Simulation summary

formula; system; theory; remark; result
SiICH2CHCH2* → CH2CHCH2* + SiI* on Ni/Si-terminated NiSi(111); -; RPBE//rev-vdW-DF2; "not checked against measurements; the surface itself rearranges"; ΔE_rxn (species adsorbed separately) -0.76 eV
Si27C18O45H54 model of organosilicate glass (SiCOH) with a methyl-to-silicon ratio of 2:3; reaction Si-CH3 + HBr → Si-Br + CH4 of one molecule with one Si-CH3 bond, at one 1.85 Å bond picked for a low transition state, with the attacked Si bonded to 3 O and 1 C, and the leaving C to 3 H and 1 Si at angles of 110°, 111° and 112° to the bond; PBE0-D3(BJ) on r2SCAN+rVV10 geometries; "the same calculation in r2SCAN+rVV10 missed its lab check on reaction energies; the glass is a bond-switching model"; E(reacted glass) + E(gas-phase by-product) − E(pristine glass) − E(gas-phase reactant) -1.07 eV
CH3CH2CH2C* → CH3CH2CHC* + H* on Al/Ni-terminated NiAl(110); -; r2SCAN+rVV10//rev-vdW-DF2; not checked against measurements; ΔE_rxn (species adsorbed separately) 0.01 eV
bare TiN(100); "reaction MeSH → SMe* + H* (by S-H scission, with the H going to the surface's N; MeSH = methanethiol), 1.16 nm² cell"; optB88-vdW//r2SCAN+rVV10; not checked against measurements; final-state energy with products adsorbed, relative to reactants at infinite separation -0.66 eV
AlH3Cl* → AlH2Cl* + H* on Al/Co-terminated CoAl(110); -; rev-vdW-DF2; this method puts whole depositions too far uphill; ΔE_rxn (species adsorbed separately) -0.84 eV
elementary step (CH3)3CNH2* + * → CH3C(CH2)(CH3)NH2* + H* on Ru(0001); -; r2SCAN+rVV10//rev-vdW-DF2; not checked against measurements; ΔE_rxn (species adsorbed separately) -0.42 eV
reaction Sc(cyclo[CCHCHCHCH])(Me-amd)(Cp)* → Sc(Me-amd)(Cp)* + cyclo[CCHCHCHCH]* on Al/Sc-terminated Al3Sc(111); Me-amd: N,N'-dimethylacetamidinate; RPBE//rev-vdW-DF2; this method puts whole depositions too far uphill; ΔE_rxn (species adsorbed separately) -0.08 eV
dissociation of adsorbed N2H4 into 2 adsorbed NH2 on Rh(111) with 2.0 preadsorbed CH2CHCH2 per nm²; 1.01 nm² cell; optB88-vdW//rev-vdW-DF2; not checked against measurements; ΔE_rxn (species adsorbed separately) -1.45 eV
CHCHCHC(C)CH dissociation into CHCHCH and CHCC on the Ni-terminated (100) surface of δ-Ni2Si (lattice axes b < a < c); -; RPBE//rev-vdW-DF2; not checked against measurements; ΔE_rxn (species adsorbed separately) 0.34 eV
elementary step SiH3SiHSiH3* + * → SiH3SiH* + SiH3* on Si-terminated Mo3Si(110); -; rev-vdW-DF2; "not checked against measurements; an adsorbate has partly split"; ΔE_rxn (species adsorbed separately) -0.82 eV
fluorinated silica glass (SiOF) at 7 at.% F (simulated as Si36F8O68); reaction Si-F + H2O → Si-OH + HF of one molecule with one Si-F bond, at one 1.58 Å bond picked as typical, with the attacked Si bonded to F at 1.58, O at 1.60, O at 1.60 and O at 1.63 Å, and the leaving F to 1 Si; rev-vdW-DF2 on r2SCAN+rVV10 geometries; "the same calculation in r2SCAN+rVV10 missed its lab check on reaction energies; the glass is a bond-switching model"; E(reacted glass) + E(gas-phase by-product) − E(pristine glass) − E(gas-phase reactant) 0.29 eV
CH3NH(ads) → CH3N(ads) + H(ads) on Si-terminated C54-phase TiSi2(111); -; RPBE//rev-vdW-DF2; not checked against measurements; ΔE_rxn (species adsorbed separately) 0.13 eV
reaction Hacac* → acac* + H* on Si-terminated IrSi(011) (axes b < a < c); Hacac: acetylacetone (enol), acac: acetylacetonate; rev-vdW-DF2; not checked against measurements; ΔE_rxn (species adsorbed separately) -0.47 eV
a-SiO2 with an OH site density of 4.1 sites/nm²; "reaction C3H9OSi* + H* → C3H10OSi at a full inhibitor layer of (dimethylamino)trimethylsilane (bound by SiMe3(NMe2) + H* → SiC3H9* + C2H7N; 2.8 per nm²), 1.45 nm² cell"; rev-vdW-DF2//r2SCAN+rVV10; "r2SCAN+rVV10 missed its lab check on layers' densities and losses; one patch of a glass that a learned potential made; the slab has a lower form"; "ΔE_rxn to the adsorbed products 1.33 eV; reaction energy with products at infinite separation 1.95 eV; energy of desorption of the volatile product 0.62 eV"
clean Si(001)-(2×1) surface; "reaction SiHCl3(g) → SiCl3* + H* (dissociative adsorption; SiCl3 goes to the Ge atom and H to the Si atom) at neighbouring atoms of two dimers in one row (bare Si and bare Ge), 2.36 nm² cell"; HSE06-D3(BJ)//r2SCAN+rVV10; "not checked against measurements; the path was followed in a higher electronic state"; reaction energy relative to the separated reactants -2.16 eV
the reaction BH3* + Cl* → BH2* + HCl* on Mo(110) precovered with 5.3 Cl per nm²; 1.12 nm² cell; RPBE//rev-vdW-DF2; "not checked against measurements; the layer rearranges into a higher form than its reference, and a lower one may exist; an adsorbed state may be short-lived"; ΔE_rxn (species adsorbed separately) 1.35 eV
amorphous Si3N4 with F and NH surface densities of 4.3 and 4.3 nm⁻², respectively; "etch step (*N)SiF3 + HCl(g) → *NH + SiClF3(g) (HCl breaking the last Si-N back bond; once the site has reacted with 2 HF), at the Si that starts bonded to F at 1.57, F at 1.57, F at 1.58 and N at 1.68 Å, whose 1.68 Å bond breaks, 1.16 nm² cell"; rev-vdW-DF2//r2SCAN+rVV10; "not checked against measurements; its edge-sharing tetrahedra may be unusually reactive; one patch of a glass that a learned potential made; one site of one small amorphous model; the reference surface relaxed to a lower form; the surface is metastable, as it has a lower form"; "reaction energy ΔEr (free reactants → free products) 0.10 eV; reaction energy before product desorption (relative to isolated reactants) -0.19 eV; E_des of the gaseous product 0.29 eV"
hydrogen transfer from adsorbed CNH to the Si-terminated TiSi(210) surface (b < c < a setting) to form adsorbed CN; -; optB88-vdW//rev-vdW-DF2; not checked against measurements; ΔE_rxn (species adsorbed separately) -0.04 eV
pristine W(110); "reaction AlMe2(OiPr) → AlC4H10O* + CH3* (AlMe2(OiPr) = isopropoxodimethylaluminium) at a full inhibitor layer of (dimethylamino)trimethylsilane (bound by SiMe3(NMe2) → SiC5H14N* + ½ H2; 2.0 per nm²), 1.48 nm² cell"; optB88-vdW//r2SCAN+rVV10; "not checked against measurements; other bonds change too"; final-state energy with products adsorbed, relative to reactants at infinite separation -1.32 eV
CH(a) → C(a) + H(a) step on a NiSi2(111) slab with Si termination; -; rev-vdW-DF2; not checked against measurements; ΔE_rxn (species adsorbed separately) 1.03 eV
Si(110) slab with one H adsorbed on each Si atom of the top layer; reaction Si-H* + SiH4 → Si-SiH3* + H2, 1.25 nm² cell; ωB97M-V//r2SCAN+rVV10; not checked against measurements; "final-state energy with products adsorbed, relative to reactants at infinite separation -0.06 eV; net reaction energy with reactants and products at infinite separation -0.01 eV; energy of desorption of the volatile product 0.06 eV"
RuH2(PF3)4_ads → RuH(PF3)4_ads + H_ads step on the Ru/Si-terminated surface of CsCl-type RuSi(110); -; RPBE//rev-vdW-DF2; this method puts whole depositions too far uphill; ΔE_rxn (species adsorbed separately) -0.06 eV
the reaction Mo(NH3)Cl3* → MoCl3* + NH3* on Mo/N-terminated β-Mo2N(001); -; r2SCAN+rVV10//rev-vdW-DF2; "this method puts whole depositions too far uphill; the program warned about an electronic state"; ΔE_rxn (species adsorbed separately) 0.18 eV
a-HfO2 with an OH site density of 6.7 sites/nm²; reaction O-H* + PH3 → O-PH2* + H2, 1.19 nm² cell; ωB97M-V//r2SCAN+rVV10; "not checked against measurements; one patch of a glass that a learned potential made"; "final-state energy with products adsorbed, relative to reactants at infinite separation 0.00 eV; net reaction energy with reactants and products at infinite separation 0.10 eV; energy of desorption of the volatile product 0.09 eV"